DFT results

When SrV(BO<sub>3</sub>)<sub>2</sub> [P-1] is calculated with r2SCAN+U, the elastic constant (C44) is 37.2 GPa, the elastic constant (C55) is 36.5 GPa, the elastic constant (C66) is 89.1 GPa, the elastic constant (C14) is -15.6 GPa, the elastic constant (C15) is 25.5 GPa and the elastic constant (C16) is 3.3 GPa.
We ran r2SCAN meta-GGA on G-type lanthanum disilicate and found that its elastic constant (C44) is 49.4 GPa, its elastic constant (C55) is 47.8 GPa, its elastic constant (C66) is 26.6 GPa, its elastic constant (C15) is 8.7 GPa, its elastic constant (C25) is 2.8 GPa and its elastic constant (C35) is 9.0 GPa.
When C<sub>26</sub>H<sub>34</sub>Br<sub>2</sub>N<sub>2</sub> [P-1] is calculated with r2SCAN+rVV10, the elastic constant (C45) is 2.5 GPa, the elastic constant (C46) is -1.4 GPa and the elastic constant (C56) is -0.1 GPa.
When NbVO<sub>4</sub> [C2/c] is calculated with r2SCAN+U, the elastic constant (C44) is 5.9 GPa, the elastic constant (C55) is 144 GPa, the elastic constant (C66) is 51.2 GPa, the elastic constant (C15) is 22.1 GPa, the elastic constant (C25) is 20.1 GPa and the elastic constant (C35) is 6.5 GPa.
When Ba3Pd2Cu2 [C2/m] is calculated with r2SCAN meta-GGA, the elastic constant (C44) is 17.5 GPa, the elastic constant (C55) is 18.8 GPa, the elastic constant (C66) is 16.0 GPa, the elastic constant (C15) is 1.3 GPa, the elastic constant (C25) is -1.2 GPa and the elastic constant (C35) is 2.0 GPa.
When potassium titanium fluoride (KTi2F7) [P2/m] is calculated with r2SCAN+U, the elastic constant (C44) is 19.9 GPa, the elastic constant (C55) is 45.8 GPa, the elastic constant (C66) is 24.7 GPa, the elastic constant (C15) is 20.4 GPa, the elastic constant (C25) is -1.0 GPa and the elastic constant (C35) is 22.9 GPa.
When Pt<sub>6</sub>B [C2/c] is calculated with r2SCAN meta-GGA, the elastic constant (C46) is 4.3 GPa.
We ran r2SCAN meta-GGA on Sc<sub>5</sub>ZrAl<sub>6</sub> [Immm] and found that its elastic constant (C44) is 92.7 GPa, its elastic constant (C55) is 9.9 GPa and its elastic constant (C66) is 91.4 GPa.
We ran r2SCAN+rVV10 on C<sub>18</sub>H<sub>13</sub>Br [P-1] and found that its elastic constant (C11) is 15.3 GPa, its elastic constant (C12) is 8.0 GPa, its elastic constant (C13) is 8.3 GPa, its elastic constant (C22) is 19.7 GPa, its elastic constant (C23) is 6.4 GPa and its elastic constant (C33) is 18.7 GPa.
We ran r2SCAN meta-GGA on La<sub>2</sub>CoPt [Amm2] and found that its elastic constant (C11) is 81.9 GPa, its elastic constant (C12) is 51.4 GPa, its elastic constant (C13) is 62.3 GPa, its elastic constant (C22) is 83.0 GPa, its elastic constant (C23) is 45.8 GPa and its elastic constant (C33) is 81.2 GPa.
When PtAuGa<sub>2</sub> [C2/m] is calculated with r2SCAN meta-GGA, the elastic constant (C11) is 132 GPa, the elastic constant (C12) is 121 GPa, the elastic constant (C13) is 80.6 GPa, the elastic constant (C22) is 126 GPa, the elastic constant (C23) is 80.2 GPa and the elastic constant (C33) is 319 GPa.
We ran r2SCAN meta-GGA on La8AuIn2 [C2/m] and found that its elastic constant (C46) is -0.2 GPa.
We ran r2SCAN meta-GGA on Y<sub>4</sub>Rh<sub>12</sub>Si [Im-3m] and found that its elastic constant (C11) is 242 GPa, its elastic constant (C12) is 145 GPa and its elastic constant (C44) is 65.1 GPa.
When Ga<sub>3</sub>VO<sub>7</sub> [R3m] is calculated with r2SCAN meta-GGA, the elastic constant (C11) is 215 GPa, the elastic constant (C12) is 104 GPa, the elastic constant (C13) is 124 GPa, the elastic constant (C33) is 251 GPa, the elastic constant (C44) is 63.9 GPa and the elastic constant (C14) is 1.9 GPa.
We ran r2SCAN+rVV10 on PtC<sub>8</sub>H<sub>12</sub>S<sub>4</sub> [P-1] and found that its elastic constant (C24) is 9.6 GPa, its elastic constant (C25) is -3.8 GPa, its elastic constant (C26) is -8.3 GPa, its elastic constant (C34) is 0.9 GPa, its elastic constant (C35) is -0.4 GPa and its elastic constant (C36) is 0.3 GPa.
We ran r2SCAN meta-GGA on NaSrP3O9 [P-1] and found that its elastic constant (C24) is -2.2 GPa, its elastic constant (C25) is 2.1 GPa, its elastic constant (C26) is 1.6 GPa, its elastic constant (C34) is -0.2 GPa, its elastic constant (C35) is 8.6 GPa and its elastic constant (C36) is 4.0 GPa.